1. bare TiN(100) surface, Cl atom (bonded to Ti of the surface) of the adsorbed product of the step MoCl5 → MoCl4* + Cl*, adsorbed at an areal density of 0.86/nm²: PBEsol ΔSCF on r2SCAN+rVV10 geometries (remark: its lab check passed, but had no case like this; the product may have lower forms) Fermi-referenced Cl 2p3/2 XPS binding energy calibrated to a single measured peak 197.84 eV
2. bare NiSi(010), in the setting Pnma, whose b is the shortest axis, Cl atom (in Cl3MoO; bonded to Mo, and to Ni of the surface; one of 2 alike) of reacted MoOCl4 (split into Cl3MoO (on Ni and Si) and Cl (on Si)), coverage 0.89 per nm²: RPBE ΔSCF on r2SCAN+rVV10 geometries (remark: its lab check passed, but had no case like this; the thin slab distorts; the surface is metastable, as it has a lower form; other products may be lower) Fermi-referenced Cl 2p3/2 XPS binding energy calibrated to a single measured peak 198.15 eV